Simulation summary

Within r²SCAN, an In atom (neighbours O at 2.03, 2.07, 2.11, 2.32 and 2.49 Å; nearest metal Zn at 3.14 Å; 4.53 Å from the defect) at an O vacancy (charge +1; the missing O was bonded to 1 In and 2 Zn; nearest metals Zn at 1.7 Å, In at 1.9 Å, Zn at 2.3 Å, In at 3.3 Å and Zn at 3.3 Å) in a-InGaZnO4 (cooling rate 270 K/ps) (remark: a learned potential made the glass; it may ionize in a larger cell; this form is never the stable one in HSE06) is found to have a net s spin on the atom (in its PAW sphere) of 0.002 electrons, a net p spin on the atom (in its PAW sphere) of 0.000 electrons and a net d spin on the atom (in its PAW sphere) of 0.000 electrons.

Within HSE06 on r²SCAN geometries, an In atom (neighbours O at 2.00, 2.13, 2.17, 2.19 and 2.21 Å; nearest metal Ga at 3.05 Å; 5.24 Å from the defect) at an O vacancy holding one H (charge 0; as H on metal; the missing O was bonded to 1 In and 2 Ga; nearest metals Ga at 1.6 Å, Ga at 1.9 Å, In at 2.5 Å, Zn at 3.3 Å and In at 3.5 Å) in amorphous oxide with a metal composition of In:Ga:Zn = 1:3:2 (remark: a learned potential made the glass; it may ionize in a larger cell; this form is never the stable one in HSE06) is found to have a net s spin on the atom (in its PAW sphere) of 0.002 electrons, a net p spin on the atom (in its PAW sphere) of 0.001 electrons and a net d spin on the atom (in its PAW sphere) of 0.001 electrons.

An O atom (neighbours In at 2.16 Å (which has 6 O), In at 2.17 Å (5 O), In at 2.30 Å (5 O), In at 2.34 Å (6 O); 3.08 Å from the defect) at an O vacancy (charge +1; the missing O was bonded to 1 In and 2 Zn; nearest metals Zn at 1.8 Å, In at 2.0 Å, Zn at 2.3 Å, In at 3.1 Å and In at 3.6 Å) in indium zinc oxide (amorphous, 5 In per 1 Zn) was studied in HSE06 on r²SCAN geometries (remark: a learned potential made the glass; it may ionize in a larger cell; this form is never the stable one in HSE06), where its net s spin on the atom (in its PAW sphere) equals 0.006 electrons and its net p spin on the atom (in its PAW sphere) equals 0.039 electrons.

An O atom (neighbours Ga at 1.84 Å (which has 3 O), Ga at 1.88 Å (5 O), Ga at 1.98 Å (3 O); 2.39 Å from the defect) at an O vacancy holding one H (charge 0; as H on metal; the missing O was bonded to 3 Ga; nearest metals Ga at 2.2 Å, Ga at 2.4 Å, Ga at 2.6 Å, Ga at 3.1 Å and Ga at 3.3 Å) in Ga2O3 with an amorphous structure was studied in HSE06 on r²SCAN geometries (remark: a learned potential made the glass; this form is never the stable one in HSE06), where its net s spin on the atom (in its PAW sphere) equals 0.010 electrons and its net p spin on the atom (in its PAW sphere) equals 0.048 electrons.